Computed values

Rb2AlGaS4 (C2), 1 + 1 superlattice by r2SCAN meta-GGA -> volume 32 Å³/atom